Calculations on Ba₄B₂ON₄ (C2/m) with DFT-r2SCAN yield a formation energy of -1.4 eV/atom.